Computed values

Compound & Space group & Method & MAE per unit volume [MJ/m³] & E$_{MCA}$ [meV per magnetic atom] \\
\hline
MnMgB$_{14}$ & Imma, orthorhombic & r2SCAN + SOC & 0.0006 & 0.0005 \\
Ga$_2$RhCo & P4/mmm, tetragonal & r2SCAN + SOC & 0.038 & 0.012 \\
InCo$_4$Ti$_3$ & R-3m, rhombohedral & r2SCAN + SOC & -0.10 & -0.018 \\
Co$_3$MnP$_4$ & Pm, monoclinic & r2SCAN + SOC & 0.036 & 0.020 \\